Within r2SCAN, LaTiTaIr<sub>2</sub> (No. 119) is found to have a ratio of absorption cross-section to particle volume for a small sphere suspended in water at wavelengths of 400 to 700 nm of 14 μm²/μm³ and a ratio of absorption cross-section to particle volume for a small sphere suspended in water at wavelengths of 700 to 1350 nm of 5.7 μm²/μm³.
CaIrSi2 (Cmcm) was studied in r2SCAN, where its ratio of absorption cross-section to particle volume for a small sphere suspended in water at wavelengths of 400 to 700 nm equals 22 μm²/μm³ and its ratio of absorption cross-section to particle volume for a small sphere suspended in water at wavelengths of 700 to 1350 nm equals 8.0 μm²/μm³.
Sc<sub>2</sub>ZrP<sub>2</sub> (No. 127) was studied in r2SCAN, where its ratio of absorption cross-section to particle volume for a small sphere suspended in water at wavelengths of 400 to 700 nm equals 14 μm²/μm³ and its ratio of absorption cross-section to particle volume for a small sphere suspended in water at wavelengths of 700 to 1350 nm equals 7.2 μm²/μm³.
Within r2SCAN, Cs<sub>4</sub>Au<sub>7</sub>Sn<sub>2</sub> (No. 166) is found to have a ratio of absorption cross-section to particle volume for a small sphere suspended in water at wavelengths of 400 to 700 nm of 17 μm²/μm³ and a ratio of absorption cross-section to particle volume for a small sphere suspended in water at wavelengths of 700 to 1350 nm of 6.7 μm²/μm³.
ScGe (scandium monogermanide) (No. 62) was studied in r2SCAN, where its ratio of absorption cross-section to particle volume for a small sphere suspended in water at wavelengths of 400 to 700 nm equals 12 μm²/μm³ and its ratio of absorption cross-section to particle volume for a small sphere suspended in water at wavelengths of 700 to 1350 nm equals 7.3 μm²/μm³.
Within r2SCAN, CoInSn (No. 216) is found to have a ratio of absorption cross-section to particle volume for a small sphere suspended in water at wavelengths of 400 to 700 nm of 16 μm²/μm³ and a ratio of absorption cross-section to particle volume for a small sphere suspended in water at wavelengths of 700 to 1350 nm of 5.5 μm²/μm³.
Within r2SCAN, Ti<sub>2</sub>RhC (No. 166) is found to have a ratio of absorption cross-section to particle volume for a small sphere suspended in water at wavelengths of 400 to 700 nm of 11 μm²/μm³ and a ratio of absorption cross-section to particle volume for a small sphere suspended in water at wavelengths of 700 to 1350 nm of 5.5 μm²/μm³.
Within r2SCAN, Mg<sub>2</sub>Al (No. 189) is found to have a ratio of absorption cross-section to particle volume for a small sphere suspended in water at wavelengths of 400 to 700 nm of 5.5 μm²/μm³ and a ratio of absorption cross-section to particle volume for a small sphere suspended in water at wavelengths of 700 to 1350 nm of 2.0 μm²/μm³.
Within r2SCAN, ScMg<sub>2</sub>Pd<sub>2</sub>Ga (No. 26) is found to have a ratio of absorption cross-section to particle volume for a small sphere suspended in water at wavelengths of 400 to 700 nm of 20 μm²/μm³ and a ratio of absorption cross-section to particle volume for a small sphere suspended in water at wavelengths of 700 to 1350 nm of 4.6 μm²/μm³.
Within r2SCAN, Au<sub>5</sub>Zn<sub>3</sub> (No. 71) is found to have a ratio of absorption cross-section to particle volume for a small sphere suspended in water at wavelengths of 400 to 700 nm of 24 μm²/μm³ and a ratio of absorption cross-section to particle volume for a small sphere suspended in water at wavelengths of 700 to 1350 nm of 1.3 μm²/μm³.
SrCaAu<sub>2</sub>Sb<sub>2</sub> (No. 164) was studied in r2SCAN+rVV10, where its ratio of absorption cross-section to particle volume for a small sphere suspended in water at wavelengths of 400 to 700 nm equals 13 μm²/μm³ and its ratio of absorption cross-section to particle volume for a small sphere suspended in water at wavelengths of 700 to 1350 nm equals 2.1 μm²/μm³.
LaPdAu<sub>2</sub> (No. 59) was studied in r2SCAN, where its ratio of absorption cross-section to particle volume for a small sphere suspended in water at wavelengths of 400 to 700 nm equals 18 μm²/μm³ and its ratio of absorption cross-section to particle volume for a small sphere suspended in water at wavelengths of 700 to 1350 nm equals 6.0 μm²/μm³.
Nb3MoCo2 (Fmm2) was studied in r2SCAN, where its ratio of absorption cross-section to particle volume for a small sphere suspended in water at wavelengths of 400 to 700 nm equals 9.7 μm²/μm³ and its ratio of absorption cross-section to particle volume for a small sphere suspended in water at wavelengths of 700 to 1350 nm equals 3.1 μm²/μm³.
Within r2SCAN, BaPt<sub>2</sub>Si<sub>4</sub> (No. 139) is found to have a ratio of absorption cross-section to particle volume for a small sphere suspended in water at wavelengths of 400 to 700 nm of 24 μm²/μm³ and a ratio of absorption cross-section to particle volume for a small sphere suspended in water at wavelengths of 700 to 1350 nm of 5.7 μm²/μm³.
SrLaSe<sub>2</sub> (No. 123) was studied in r2SCAN+rVV10, where its ratio of absorption cross-section to particle volume for a small sphere suspended in water at wavelengths of 400 to 700 nm equals 10 μm²/μm³ and its ratio of absorption cross-section to particle volume for a small sphere suspended in water at wavelengths of 700 to 1350 nm equals 30 μm²/μm³.
Within r2SCAN, Ta<sub>3</sub>Au<sub>2</sub> (No. 139) is found to have a ratio of absorption cross-section to particle volume for a small sphere suspended in water at wavelengths of 400 to 700 nm of 10 μm²/μm³ and a ratio of absorption cross-section to particle volume for a small sphere suspended in water at wavelengths of 700 to 1350 nm of 4.6 μm²/μm³.